{"formula": "clean Si(001)-(2×1) surface, εxx = εyy = −3.0%", "case": "neutral N atom on Si's site, 2.22 nm² simulation cell", "xc": "RPBE//r²SCAN+rVV10", "remark": "r2SCAN+rVV10 missed its lab check; includes a rearrangement of the surface; the dopant has lost some of that site's bonds", "E_seg(9→2), negative = favourable [eV]": -0.88}
{"formula": "clean Si(001)-(2×1) surface, εxx = εyy = +3.0%", "case": "neutral Sb atom on Si's site, 2.51 nm² simulation cell", "xc": "RPBE//r²SCAN+rVV10", "remark": "r2SCAN+rVV10 missed its lab check; a bare dimer is flat rather than buckled in some state; on this stretched face a flat dimer may be lower; the reference has a trapped carrier, so it depends on that one's depth", "E_seg(9→2), negative = favourable [eV]": -0.47, "E_seg(9→3), inter-row site, negative = favourable [eV]": -0.37, "segregation energy from layer 9 to layer 4 (between dimer rows), negative if favorable [eV]": -0.29, "segregation energy from the ninth to the fourth atomic layer (under a dimer row), negative if favourable [eV]": -0.25, "energy change on moving the atom from the ninth to the sixth layer [eV]": -0.13}